Computed values

Within DFT-PBEsol, GaAlBN3 (P3m1, #156) (at 5 GPa) is found to have a relative volume change of -2.123 %.
Within DFT-PBE, TaW2Mo2C5 (P3m1, #156) (at 6 GPa) is found to have a relative volume change of -1.653 %.
TiSnSi2O8 (P3, #143) (at 3 GPa) was studied in DFT-PBEsol, where its relative volume change equals -8.984 %.
Pb2HfTiO6 (P4/mmm, #123) (at 15 GPa) was studied in DFT-PBEsol, where its relative volume change equals -6.765 %.